Simulation summary

1. δ′-strontium metasilicate: r²SCAN+D4 (remark: doubtful: it includes the strain energy of another functional's geometry) ΔEf -3.29 eV per atom; vs measured: SrSiO3 (C2/c): formation enthalpy -1633.9 kJ/mol (298 K)
2. zirconium titanium selenide Zr2TiSe6 (P-31m, No. 162), 2D form, number of layers: 1: rev-vdW-DF2 (remark: doubtful: it includes the strain energy of another functional's geometry) ΔEf -1.19 eV per atom
3. Cu2ZnIn2Se2S3 (Cm): GGA-PBEsol ΔEf -0.51 eV per atom
4. Ca3N2 (C2/m): PET-MAD-S 1.6 (machine-learned potential) ΔEf -0.93 eV per atom; vs measured: Ca3N2 (Ia-3): formation enthalpy -0.9112 eV/atom (298 K)
5. Pd3TeS2 (R32, No. 155): r²SCAN ΔEf -0.26 eV per atom
6. La8SiGeP4Se2 (P-1, No. 2): optPBE-vdW (remark: doubtful: it includes the strain energy of another functional's geometry) ΔEf -1.54 eV per atom
7. intermetallic NaSrBi (P-62m, No. 189): r²SCAN ΔEf -0.92 eV per atom
8. CdGeAsP (I212121, No. 24): GGA-PBEsol ΔEf -0.07 eV per atom
9. CsFeF4 (P4/nmm): SCAN (remark: not the ground state; doubtful: it includes the strain energy of another functional's geometry) ΔEf -2.82 eV per atom
10. strontium iridium nitride Sr3IrN3 (P63/m, No. 176): r²SCAN+D3(BJ) ΔEf -0.70 eV per atom
11. kermesite (antimony oxysulfide), 2D form, number of layers: 1: r²SCAN+D3(BJ) ΔEf -0.65 eV per atom
12. intermetallic Fe2PtNi5 (R3m, No. 160): GGA-PBEsol ΔEf 0.03 eV per atom
13. Ag2SiTe3 (Cc, No. 9): MS0 (remark: doubtful: it includes the strain energy of another functional's geometry) ΔEf -0.06 eV per atom
14. intermetallic Pt7Cu5 (Pmm2, No. 25): r²SCAN ΔEf -0.14 eV per atom
15. indium gold bismuth antimonide In3Au6BiSb2 (Cm, No. 8): BLYP (remark: doubtful: it includes the strain energy of another functional's geometry) ΔEf 0.06 eV per atom
16. hafnium titanium vanadium oxide HfTiV2O8 (Cmmm, No. 65): HSE (remark: doubtful: it includes the strain energy of another functional's geometry) ΔEf -2.95 eV per atom